When vanadium on the Mo site in Bi₂MoO₆ [No. 136] (1 in every 4 substituted) is calculated with DFT (r2SCAN), the substitution energy is 0.44 eV.
When a neutral B vacancy (site 1 of 2) in Cd3B2O6 [P-1] (44-atom cell) is calculated with DD-r2SCANH, the calculated largest Eg near the Fermi energy is 4.181 eV, the calculated HOMO-LUMO energy gap ΔEHL is 4.181 eV, the net μ_spin per cell is 1 μB and the maximum spin magnetic moment on a single atom is 0.420 μB.